Compound  Space group  System  Theory  Remark  Result
FeNiB  Amm2  palladium on the nickel site (site 2 of 3), 1-in-8 replacement  r2SCAN  doubtful: it includes the strain energy of another functional's geometry  energy of substitution 0.84 eV
SnF2  P41212  (001) surface, 8.5 Å film  LDA  doubtful: it includes the strain energy of another functional's geometry  γ_surf 0.35 J m⁻²
LiGaSe2  -  (11-20) surface slab, film thickness ~8 Å, plane indexed on the ordered lattice  PBEsol  -  electron affinity χ 4.48 eV
B6C3Se2S  -  two-dimensional crystal  PBEsol  doubtful  ionization potential 4.62 eV
TaNbCN  R3m  -  SevenNet-l3i5 (machine-learned potential)  -  formation energy -0.80 eV/atom
TlAlPAs  P3m1  (11-20)-oriented surface, 6.2 Å thick film  PBE+D3  -  ionization potential 5.25 eV
Ba3SrTe4  Pm-3m  -  PBEsol  -  formation energy -1.75 eV/atom
HfZrC2  P-6m2  (11-20)-oriented surface, 10.0 Å thick film  PW91  -  work function φ 2.90 eV